We ran r²SCAN + spin-orbit coupling on cubic KHgTlSe (space group F-43m) and found that its hole-band spin splitting is 180 meV and its conduction-electron spin splitting is 490 meV.